Simulation summary

Within RPBE//r2SCAN+rVV10, the etch step H2O2(g) → H2O (near the surface, with no covalent bond to it) + O (on the site's own Si and its neighbour Ge), with the surface's Si-Ge (the named bond) parted (the first reaction of H2O2 near the Si-Ge dimer bond of (*Ge)2(*GeH)SiH; Ge in place of three of the site's Si neighbours) on Si(100)-(2×1):H with one H on each dimer atom (1.18 nm² slab cell) (remark: not checked against measurements) is found to have an adsorption energy before reaction (negative if bound) of 0.09 eV and a reaction energy (from the separated reactants to the product) of -3.92 eV.
Within r2SCAN+rVV10, the reaction O-Ru(C5H5)* + H2 → O-RuH* + CpH (co-reactant's ligand exchange; following O-H* + RuCp2 → O-Ru(C5H5)* + CpH; the grafted Ru is bonded to one O and one OH of the surface) on α-cristobalite SiO2(101) with 4.9 single silanols per nm² (1.63 nm² cell) (remark: not checked against measurements) is found to have an adsorption energy before reaction (negative if bound) of -0.42 eV, a reaction energy (from the separated reactants to the separated products) of 2.77 eV, a reaction energy (from the separated reactants to the separated products, at the best site found) of 2.68 eV, a reaction energy (from the separated reactants to the adsorbed products, before desorption) of 0.12 eV and a desorption energy of the gaseous product of 2.66 eV.
The reaction SiH4(g) + Cl* → H* + SiH3Cl(g) (exchange with a surface group; the two bonds swap partners) at a surface Ge atom next to Ge on Cl-terminated Si(001)-(2×1) (in-plane supercell area 2.36 nm²) was studied in ωB97M-V//r2SCAN+rVV10 (remark: not checked against measurements), where its adsorption energy before reaction (negative if bound) equals -0.16 eV.
Within HSE06-D3(BJ)//r2SCAN+rVV10 with a ωB97M-V cluster correction, the reaction N-H* + SiH2(NEt2)2 → N-SiH(NEt2)2* + H2 (first ligand exchange) on β-Si3N4(0001) terminated with 6.0 NH2 and 6.0 NH groups per nm² (A_cell = 1.50 nm²) (remark: not checked against measurements) is found to have an adsorption energy before reaction (negative if bound) of -0.74 eV, a reaction energy (from the separated reactants to the separated products) of -1.06 eV, a reaction energy (from the separated reactants to the adsorbed products, before desorption) of -1.13 eV and a desorption energy of the gaseous product of 0.07 eV.
Within RPBE//r2SCAN+rVV10, the reaction O-H* + GaEt3 → O-GaEt2* + C2H6 (first ligand exchange) on hydroxylated bixbyite In2O3(111), with 3.4 bridging OH per nm² (1.78 nm² cell) (remark: not checked against measurements) is found to have an adsorption energy before reaction (negative if bound) of 0.17 eV, a reaction energy (from the separated reactants to the separated products) of -1.05 eV, a reaction energy (from the separated reactants to the separated products, at the best site found) of -1.19 eV, a reaction energy (from the separated reactants to the adsorbed products, before desorption) of -0.88 eV and a desorption energy of the gaseous product of -0.16 eV.
The etch step (*Ge)SiHF2 + H2O(g) → *GeH + SiHF2(OH)(g) (H2O breaking the last Si-Ge back bond) on Ge(111) with a monolayer of H (one on each outermost Ge atom) (A_cell = 1.25 nm²) was studied in HSE06-D3(BJ)//r2SCAN+rVV10 with a CCSD(T) cluster correction (remark: not checked against measurements), where its adsorption energy before reaction (negative if bound) equals -0.19 eV, its reaction energy (from the separated reactants to the separated products) equals -0.88 eV, its reaction energy (from the separated reactants to the adsorbed products, before desorption) equals -1.08 eV and its desorption energy of the gaseous product equals 0.20 eV.
Within r2SCAN+rVV10, the reaction MoO2Cl2 → MoO2Cl* + Cl* (dissociative adsorption) on bare TiN(100) (1.16 nm² cell) (remark: not checked against measurements) is found to have an adsorption energy before reaction (negative if bound) of -4.87 eV and a reaction energy (from the separated reactants to the product) of -4.26 eV.
The ligand transfer F* + Hhfac → hfac* + HF, which hands hfac to a top Al atom (originally bonded to 2 O and 2 F) on amorphous Al2O3 with 7.2 F per nm² (1.11 nm² cell) was studied in r2SCAN+rVV10 (remark: not checked against measurements; one patch of a glass that a learned potential made; the surface is metastable, as it has a lower form), where its adsorption energy before reaction (negative if bound) equals -1.43 eV, its reaction energy (from the separated reactants to the separated products) equals -0.36 eV, its reaction energy (from the separated reactants to the adsorbed products, before desorption) equals -0.63 eV, its desorption energy of the gaseous product equals 0.28 eV and its reaction energy (from the separated reactants to the separated products, in the surface's lowest form found) equals -0.64 eV.
Within rev-vdW-DF2//r2SCAN+rVV10, the etch step (*C)3SiH + H(g) → (*C)2SiH2 + *C• (H• breaking the Si-C back bond, from the Si side) on H-covered 4H-SiC(0001) with one adatom bound to each topmost Si (A_cell = 0.98 nm²) (remark: not checked against measurements; on the hexagonally stacked one of this polytype's two terraces) is found to have an adsorption energy before reaction (negative if bound) of -0.07 eV and a reaction energy (from the separated reactants to the product) of 0.35 eV.
The ligand transfer Cl* + HCOOH → HCOO* + HCl, which hands HCOO to a top Hf atom (originally bonded to 4 O and 3 Cl) on chlorinated (-111)-oriented slab of monoclinic HfO2 with 9.2 × 10¹⁴ chlorine atoms per cm² (1.31 nm² slab cell) was studied in ωB97M-V//r2SCAN+rVV10 (remark: not checked against measurements; includes the strain of a crowded layer), where its adsorption energy before reaction (negative if bound) equals -0.50 eV.